According to r2SCAN, MAX-phase AlNTi₂ (+1% (0001) biaxial strain) has a density of states within about 0.2 eV of the Fermi energy of 0.455 states/eV per atom, a total energy per atom referenced to zero strain of 2.755 meV atom⁻¹ and a ⟨σ∥⟩ (tension positive) of 3.417 GPa.